Relaxed structures from a DFT study of the aqueous equilibrium [MoO2(C2HO4)2(H2O)] + C2H2O4 ⇌ [MoO2(C2HO4)2(C2H2O4)] + H2O; ligand, in any protonation state: oxalate

They can include metastable forms and fragments. Learned potentials proposed many of the starting structures.

A dissolved species (6 C, 4 H, 1 Mo and 14 O atoms, singlet), relaxed in B3LYP-D4 in a continuum of water:
25
pbc="F F F"
Mo 1.604 1.239 0.373
O -0.671 1.425 0.031
C -1.657 0.797 -0.335
O -1.699 -0.242 -1.097
C -3.039 1.28 0.167
O -3.127 2.217 0.923
O -4.035 0.564 -0.314
O 1.415 0.299 -1.339
C 2.131 -0.527 -2.053
O 3.337 -0.561 -2.146
C 1.215 -1.523 -2.804
O 0.024 -1.593 -2.573
O 1.87 -2.261 -3.667
O 0.78 -0.819 1.149
C 0.382 -0.775 2.31
O -0.075 -1.81 2.936
C 0.439 0.587 3.038
O 0.925 1.515 2.272
O 0.059 0.706 4.183
O 3.179 0.765 0.731
O 1.737 2.861 -0.071
H -0.83 -0.566 -1.482
H -4.889 0.895 0.029
H 1.267 -2.887 -4.116
H -0.342 -1.585 3.852

A dissolved species (6 C, 4 H, 1 Mo and 14 O atoms, singlet), relaxed in B3LYP-D4 in a continuum of water:
25
pbc="F F F"
Mo 1.736 1.002 0.514
O -0.414 1.544 -0.138
C -1.442 1.097 -0.625
O -1.602 0.026 -1.327
C -2.763 1.879 -0.4
O -2.779 2.872 0.283
O -3.838 1.395 -0.993
O 1.558 -0.107 -1.095
C 2.148 -1.161 -1.593
O 3.302 -1.493 -1.452
C 1.146 -1.995 -2.425
O -0.048 -1.76 -2.413
O 1.724 -2.956 -3.1
O 0.446 -0.765 1.388
C -0.066 -0.497 2.47
O -0.789 -1.339 3.136
C 0.175 0.914 3.052
O 0.911 1.634 2.262
O -0.294 1.245 4.119
O 3.143 0.319 1.133
O 2.219 2.502 -0.086
H -0.79 -0.522 -1.575
H -3.639 0.585 -1.504
H 1.065 -3.472 -3.608
H -1.108 -0.946 3.976

A dissolved species with 12 outer waters (6 C, 28 H, 1 Mo and 26 O atoms, singlet), relaxed in B3LYP-D4 in a continuum of water:
61
pbc="F F F"
Mo 2.663 2.533 -0.371
O 0.446 2.498 -0.877
C -0.501 1.963 -1.441
O -0.47 0.936 -2.218
C -1.907 2.574 -1.232
O -2.043 3.557 -0.533
O -2.848 1.935 -1.866
O 2.829 1.769 -2.17
C 3.343 0.737 -2.793
O 4.207 0.813 -3.639
C 2.703 -0.619 -2.432
O 1.478 -0.726 -2.378
O 3.557 -1.56 -2.246
O 2.144 0.422 0.279
C 1.724 0.304 1.441
O 1.549 -0.83 1.993
C 1.459 1.633 2.188
O 1.812 2.657 1.469
O 0.978 1.687 3.301
O 4.256 2.279 0.141
O 2.584 4.191 -0.695
H 0.423 0.458 -2.286
H -3.812 2.316 -1.704
H 3.132 -2.505 -1.974
H 1.182 -0.881 2.988
O -5.24 2.67 -1.616
H -5.688 1.86 -1.987
H -5.529 2.735 -0.692
O -3.538 -0.462 -3.211
H -3.095 0.312 -2.809
H -3.287 -0.439 -4.148
O -2.581 -2.771 -2.038
H -2.964 -1.96 -2.452
H -3.295 -3.141 -1.498
O -0.463 -1.893 -0.565
H 0.192 -1.59 -1.221
H -1.229 -2.234 -1.093
O 1.289 -3.533 0.682
H 1.729 -2.885 1.257
H 0.548 -3.009 0.282
O 1.867 0.649 5.836
H 2.82 0.521 5.965
H 1.796 1.288 5.103
O -6.152 0.372 -2.701
H -5.274 0.009 -2.966
H -6.638 0.493 -3.531
O -1.864 -0.264 3.475
H -2.519 -0.973 3.554
H -1.038 -0.639 3.847
O 2.713 -3.797 -1.567
H 2.198 -3.73 -0.71
H 2.096 -4.174 -2.215
O 0.673 -1.174 4.293
H 0.826 -2.097 4.553
H 1.14 -0.598 4.963
O 4.276 0.885 2.771
H 4.505 -0.049 2.651
H 4.468 1.29 1.907
O -1.21 0.431 0.83
H -0.968 -0.399 0.366
H -1.453 0.156 1.74
